Computed values

compound & space group & method & result \\
\hline
Fe2Co3Ag3 & P4mm & PET-OMat-S (machine-learned potential) & elastic stiffness c44 63.91 GPa \\
In2Te5 & I4/m & PET-OMat-S (machine-learned potential) & elastic stiffness c44 16.22 GPa; maximum zone-centre vibrational frequency of the computational cell 178.7 cm-1; polycrystalline Poisson's ratio ν (Hill average) 0.138; aggregate compressional wave velocity VP 2.470 km/s; aggregate shear-wave velocity VS 1.601 km/s; elastic Debye temperature θD 157.0 K \\